First-principles data

With PBEsol+SOC, we obtain for tetragonal Cs₂AlH₅ (P4/mmm) a hole effective mass (harmonic mean over directions) of 0.898 m0. Calculations on monoclinic C₂H₈N₄O₃ (P2₁/c) (at 0.5 GPa) with HSE06+D3(BJ) (remark: doubtful) yield a hole effective mass (harmonic mean over directions) of 5.377 m0.